DFT results

crystal; space group; functional; result
ReFe15; Pm-3m; DFT-r2SCAN; "G 68 GPa; Young's modulus E 181 GPa"
Magnéli phase V5O9; P-1; DFT-r2SCAN; net magnetization 0.50 μB per atom
Ca2Se3O8; #2; DFT-r2SCAN; "volumetric mass density 3.78 g/cm³; decomposition energy (negative if stable) -9 meV per atom; cohesion energy 4.41 eV/atom"
Ca10Si3O12(SO4)3F2; Pm; DFT-r2SCAN; enthalpy of formation -2.98 eV/atom
KCs2AsBr6; #225; AFQMC on cohesion (with the RPA's size correction); "AFQMC atomization energy per atom 2.813 eV/atom; proportion of the cohesion energy arising from correlation effects 41 %"
Ti2PbO6; #162; DFT-r2SCAN; "G 87 GPa; Young's modulus E 225 GPa"
alpha-MoMnO4 (110); -; r2SCAN+U; surface formation energy 0.26 J/m2
Al3Co4Fe; #166; DFT-r2SCAN; K_0 188 GPa
tetragonal Pt2Si; -; a learned potential, Reuss's bound at 300 K, on a structure that the potential relaxed and DFT didn't; bulk modulus in the Reuss approximation at 300 K computed with a machine-learned force field 222.3 GPa
SrMn4O8; C2/m; the RPA on the spins' coupling (on r2SCAN+U's orbitals); energy of antiparallel relative to parallel spins in the random phase approximation 0.0 meV per magnetic atom
GaZnMg14 (20-21); #187; DFT-r2SCAN; surface formation energy 0.72 J/m2
OsSi2; #64; DFT-r2SCAN; "G 135 GPa; Young's modulus E 336 GPa"